DFT results

GGA-PBEsol run on Cu2ZnO4 in I41/amd, tetragonal, -0.5% biaxial strain in the (100) plane finished: lattice constant c = 10.34 Å, density = 5.628 g/cm³, mean distance to the nearest neighbour = 1.853 Å, shortest distance from Cu to its first shell of neighbours = 1.835 Å, longest distance from Cu to its first shell of neighbours = 1.837 Å, strain normal to the (100) plane = 0.260 %
SCAN run on CaVS3 in P4mm, tetragonal, no spin finished: calculated band gap = 0.00 eV
GGA-PBE run on In2ScN3 in Cmc21, orthorhombic finished: mean electron mass = 0.37 m_e
GGA-PBE run on indium monobismuthide in R-3m, rhombohedral finished: density of states within about 0.2 eV of the Fermi level = 0.608 states/eV per atom, mean Fermi velocity = 10.71 10⁵ m/s, energy relative to the F-43m structure = 63.33 meV/atom
HSE06@PBE run on Li2TaNbO6 in R3, rhombohedral, at 7.5 GPa finished: calculated band gap = 5.90 eV
GGA-PBEsol run on SrZrTe6, 2D sheet, +0.75% biaxial strain in its plane finished: density of states within about 0.2 eV of the Fermi level = 0.399 states/eV per atom, energy relative to the unstrained cell = 1.647 meV/atom, mean in-plane stress, positive in tension = 1.451 N/m
GGA-PBEsol run on antiperovskite Mn3AlN (remark: doubtful) finished: energy of formation = -0.43 eV/atom
PBE+U run on double perovskite Bi2CrFeO6 finished: energy of formation = -1.83 eV/atom